DFT (r2SCAN) gives SmIr2Si2 (I4/mmm) a ħω_p of 4.46 eV, a √⟨v_F²⟩ of 5.57 ×10⁵ m/s, a figure of merit ρ_0λ of 16.4 ×10⁻¹⁶ Ω m², a smallest principal plasma frequency of 3.84 eV, a highest plasma frequency ω_p in any direction of 5.50 eV and an electrical resistivity times electron mean free path (ρ·λ) for transport along the best axis of 11.8 ×10⁻¹⁶ Ω m².

DFT (r2SCAN) predicts that Y5RhIn2 (No. 55) has a ħω_p of 1.98 eV, a √⟨v_F²⟩ of 2.47 ×10⁵ m/s, a figure of merit ρ_0λ of 33.6 ×10⁻¹⁶ Ω m², a smallest principal plasma frequency of 1.87 eV, a highest plasma frequency ω_p in any direction of 2.10 eV and an electrical resistivity times electron mean free path (ρ·λ) for transport along the best axis of 30.7 ×10⁻¹⁶ Ω m².

DFT (r2SCAN) gives Hf3Co2In3 (P-62m) a ħω_p of 3.23 eV, a √⟨v_F²⟩ of 3.90 ×10⁵ m/s, a figure of merit ρ_0λ of 20.1 ×10⁻¹⁶ Ω m², a smallest principal plasma frequency of 2.68 eV, a highest plasma frequency ω_p in any direction of 4.12 eV and an electrical resistivity times electron mean free path (ρ·λ) for transport along the best axis of 13.6 ×10⁻¹⁶ Ω m².

DFT (r2SCAN) predicts that Ca3Rh2P2 (No. 57) has a ħω_p of 2.47 eV, a √⟨v_F²⟩ of 4.53 ×10⁵ m/s, a figure of merit ρ_0λ of 38.4 ×10⁻¹⁶ Ω m², a smallest principal plasma frequency of 0.81 eV, a highest plasma frequency ω_p in any direction of 3.69 eV and an electrical resistivity times electron mean free path (ρ·λ) for transport along the best axis of 18.6 ×10⁻¹⁶ Ω m².

DFT (r2SCAN) gives CaAgO2 (No. 51) a ħω_p of 3.66 eV, a √⟨v_F²⟩ of 5.58 ×10⁵ m/s, a figure of merit ρ_0λ of 21.0 ×10⁻¹⁶ Ω m², a smallest principal plasma frequency of 1.29 eV, a highest plasma frequency ω_p in any direction of 5.98 eV and an electrical resistivity times electron mean free path (ρ·λ) for transport along the best axis of 8.14 ×10⁻¹⁶ Ω m².

DFT (r2SCAN) predicts that Y2PtSi3 (No. 69) has a ħω_p of 3.39 eV, a √⟨v_F²⟩ of 4.51 ×10⁵ m/s, a figure of merit ρ_0λ of 20.3 ×10⁻¹⁶ Ω m², a smallest principal plasma frequency of 2.76 eV, a highest plasma frequency ω_p in any direction of 3.74 eV and an electrical resistivity times electron mean free path (ρ·λ) for transport along the best axis of 17.7 ×10⁻¹⁶ Ω m².

DFT (r2SCAN) gives SrAu5Ge2 (Immm) a ħω_p of 4.60 eV, a √⟨v_F²⟩ of 7.66 ×10⁵ m/s, a figure of merit ρ_0λ of 18.6 ×10⁻¹⁶ Ω m², a smallest principal plasma frequency of 4.37 eV, a highest plasma frequency ω_p in any direction of 4.87 eV and an electrical resistivity times electron mean free path (ρ·λ) for transport along the best axis of 17.5 ×10⁻¹⁶ Ω m².

DFT (r2SCAN) gives BaZnGa2Ge (No. 44) a ħω_p of 3.40 eV, a √⟨v_F²⟩ of 6.87 ×10⁵ m/s, a figure of merit ρ_0λ of 31.4 ×10⁻¹⁶ Ω m², a smallest principal plasma frequency of 2.69 eV, a highest plasma frequency ω_p in any direction of 3.97 eV and an electrical resistivity times electron mean free path (ρ·λ) for transport along the best axis of 24.0 ×10⁻¹⁶ Ω m².

DFT (r2SCAN) predicts that Ni4Pt3 (No. 146) has a ħω_p of 5.07 eV, a √⟨v_F²⟩ of 3.32 ×10⁵ m/s, a figure of merit ρ_0λ of 8.15 ×10⁻¹⁶ Ω m², a smallest principal plasma frequency of 4.96 eV, a highest plasma frequency ω_p in any direction of 5.13 eV and an electrical resistivity times electron mean free path (ρ·λ) for transport along the best axis of 7.85 ×10⁻¹⁶ Ω m².

DFT (r2SCAN) gives HfRhAs (Pnma) a ħω_p of 0.80 eV, a √⟨v_F²⟩ of 2.83 ×10⁵ m/s, a figure of merit ρ_0λ of 241 ×10⁻¹⁶ Ω m², a smallest principal plasma frequency of 0.77 eV, a highest plasma frequency ω_p in any direction of 0.84 eV and an electrical resistivity times electron mean free path (ρ·λ) for transport along the best axis of 223 ×10⁻¹⁶ Ω m².

DFT (r2SCAN) predicts that RhAg2Ga8 (C2/m) has a ħω_p of 5.07 eV, a √⟨v_F²⟩ of 8.00 ×10⁵ m/s, a figure of merit ρ_0λ of 16.4 ×10⁻¹⁶ Ω m², a smallest principal plasma frequency of 4.03 eV, a highest plasma frequency ω_p in any direction of 6.08 eV and an electrical resistivity times electron mean free path (ρ·λ) for transport along the best axis of 11.9 ×10⁻¹⁶ Ω m².

DFT (r2SCAN) gives RhPt2Zn8 (No. 71) a ħω_p of 5.46 eV, a √⟨v_F²⟩ of 7.17 ×10⁵ m/s, a figure of merit ρ_0λ of 12.7 ×10⁻¹⁶ Ω m², a smallest principal plasma frequency of 3.63 eV, a highest plasma frequency ω_p in any direction of 6.69 eV and an electrical resistivity times electron mean free path (ρ·λ) for transport along the best axis of 9.27 ×10⁻¹⁶ Ω m².

DFT (r2SCAN) gives Sc2CoRu5B2 (No. 127) a ħω_p of 2.98 eV, a √⟨v_F²⟩ of 2.49 ×10⁵ m/s, a figure of merit ρ_0λ of 15.9 ×10⁻¹⁶ Ω m², a smallest principal plasma frequency of 1.59 eV, a highest plasma frequency ω_p in any direction of 4.65 eV and an electrical resistivity times electron mean free path (ρ·λ) for transport along the best axis of 7.17 ×10⁻¹⁶ Ω m².

DFT (r2SCAN) predicts that Pd4TlSb2As (No. 44) has a ħω_p of 4.78 eV, a √⟨v_F²⟩ of 6.62 ×10⁵ m/s, a figure of merit ρ_0λ of 15.3 ×10⁻¹⁶ Ω m², a smallest principal plasma frequency of 4.23 eV, a highest plasma frequency ω_p in any direction of 5.71 eV and an electrical resistivity times electron mean free path (ρ·λ) for transport along the best axis of 11.5 ×10⁻¹⁶ Ω m².

DFT (r2SCAN) predicts that NiIr3 (No. 166) has a ħω_p of 7.85 eV, a √⟨v_F²⟩ of 5.76 ×10⁵ m/s, a figure of merit ρ_0λ of 5.07 ×10⁻¹⁶ Ω m², a smallest principal plasma frequency of 7.08 eV, a highest plasma frequency ω_p in any direction of 8.21 eV and an electrical resistivity times electron mean free path (ρ·λ) for transport along the best axis of 4.70 ×10⁻¹⁶ Ω m².

DFT (r2SCAN) predicts that Ti3Mo2Pd (No. 123) has a ħω_p of 4.65 eV, a √⟨v_F²⟩ of 3.68 ×10⁵ m/s, a figure of merit ρ_0λ of 9.04 ×10⁻¹⁶ Ω m², a smallest principal plasma frequency of 3.73 eV, a highest plasma frequency ω_p in any direction of 5.04 eV and an electrical resistivity times electron mean free path (ρ·λ) for transport along the best axis of 7.65 ×10⁻¹⁶ Ω m².

DFT (r2SCAN) predicts that Mn2VAl (No. 123) has a ħω_p of 3.94 eV, a √⟨v_F²⟩ of 5.65 ×10⁵ m/s, a figure of merit ρ_0λ of 19.2 ×10⁻¹⁶ Ω m², a smallest principal plasma frequency of 3.73 eV, a highest plasma frequency ω_p in any direction of 4.34 eV and an electrical resistivity times electron mean free path (ρ·λ) for transport along the best axis of 16.3 ×10⁻¹⁶ Ω m².

DFT (r2SCAN) predicts that Pd8In2P (No. 123) has a ħω_p of 3.71 eV, a √⟨v_F²⟩ of 5.85 ×10⁵ m/s, a figure of merit ρ_0λ of 22.6 ×10⁻¹⁶ Ω m², a smallest principal plasma frequency of 2.79 eV, a highest plasma frequency ω_p in any direction of 4.09 eV and an electrical resistivity times electron mean free path (ρ·λ) for transport along the best axis of 19.2 ×10⁻¹⁶ Ω m².

r2SCAN+rVV10 gives InTa3Se6 (P63/mcm) a ħω_p of 2.72 eV, a √⟨v_F²⟩ of 3.80 ×10⁵ m/s, a figure of merit ρ_0λ of 26.1 ×10⁻¹⁶ Ω m², a smallest principal plasma frequency of 1.89 eV, a highest plasma frequency ω_p in any direction of 3.06 eV and an electrical resistivity times electron mean free path (ρ·λ) for transport along the best axis of 19.1 ×10⁻¹⁶ Ω m².

DFT (r2SCAN) predicts that Sr2SnSi2 (No. 65) has a ħω_p of 3.99 eV, a √⟨v_F²⟩ of 7.50 ×10⁵ m/s, a figure of merit ρ_0λ of 25.0 ×10⁻¹⁶ Ω m², a smallest principal plasma frequency of 3.41 eV, a highest plasma frequency ω_p in any direction of 4.64 eV and an electrical resistivity times electron mean free path (ρ·λ) for transport along the best axis of 19.7 ×10⁻¹⁶ Ω m².

DFT (r2SCAN) predicts that HoCuAl (No. 189) has a ħω_p of 3.91 eV, a √⟨v_F²⟩ of 4.24 ×10⁵ m/s, a figure of merit ρ_0λ of 14.6 ×10⁻¹⁶ Ω m², a smallest principal plasma frequency of 3.57 eV, a highest plasma frequency ω_p in any direction of 4.52 eV and an electrical resistivity times electron mean free path (ρ·λ) for transport along the best axis of 11.3 ×10⁻¹⁶ Ω m².

DFT (r2SCAN) gives Cu6GeSi (P4/mmm) a ħω_p of 7.83 eV, a √⟨v_F²⟩ of 9.65 ×10⁵ m/s, a figure of merit ρ_0λ of 8.07 ×10⁻¹⁶ Ω m², a smallest principal plasma frequency of 7.65 eV, a highest plasma frequency ω_p in any direction of 7.92 eV and an electrical resistivity times electron mean free path (ρ·λ) for transport along the best axis of 7.89 ×10⁻¹⁶ Ω m².

DFT (r2SCAN) predicts that Ag4AuSe2 (No. 9) has a ħω_p of 2.10 eV, a √⟨v_F²⟩ of 3.17 ×10⁵ m/s, a figure of merit ρ_0λ of 38.0 ×10⁻¹⁶ Ω m², a smallest principal plasma frequency of 1.53 eV, a highest plasma frequency ω_p in any direction of 2.59 eV and an electrical resistivity times electron mean free path (ρ·λ) for transport along the best axis of 26.4 ×10⁻¹⁶ Ω m².

DFT (r2SCAN) gives LaAg5Ga2 (No. 71) a ħω_p of 4.77 eV, a √⟨v_F²⟩ of 6.68 ×10⁵ m/s, a figure of merit ρ_0λ of 15.1 ×10⁻¹⁶ Ω m², a smallest principal plasma frequency of 4.42 eV, a highest plasma frequency ω_p in any direction of 5.39 eV and an electrical resistivity times electron mean free path (ρ·λ) for transport along the best axis of 11.7 ×10⁻¹⁶ Ω m².